DFT results

r2SCAN predicts that monoclinic K₂Li₂O₄Pd [#12] has an average volume per atom of 11.9 Å3/atom.
r2SCAN predicts that BaRh2Si2 [P21/c] has an average volume per atom of 20.4 Å3/atom.
r2SCAN gives trigonal NiPd₇Pt₄ [#164] an average volume per atom of 14.8 Å3/atom.
r2SCAN gives cubic Sc₇Sn [#225] an average volume per atom of 24.1 Å3/atom.
r²SCAN+rVV10 predicts that trigonal Br₆CaCdCs₂ [#164] has an average volume per atom of 34.7 Å3/atom.
r2SCAN predicts that orthorhombic Al₃Hf₂Ir₂NiSc [#38] has an average volume per atom of 16.5 Å3/atom.
r2SCAN gives tetragonal AgIn₅La [#123] an average volume per atom of 25.9 Å3/atom.
r²SCAN+rVV10 gives monoclinic Br₆K₂PuRb [#14] an average volume per atom of 36.7 Å3/atom.
r2SCAN predicts that trigonal Al₂OTi₆ [#164] has an average volume per atom of 15.0 Å3/atom.
r²SCAN+rVV10 predicts that Pb2InPuBr8 [P2/m] has an average volume per atom of 36.5 Å3/atom.
r2SCAN gives orthorhombic Cr₅Ir₆Si [#71] an average volume per atom of 13.5 Å3/atom.
r2SCAN predicts that trigonal CdEu₂Ge₂Zn [#156] has an average volume per atom of 23.6 Å3/atom.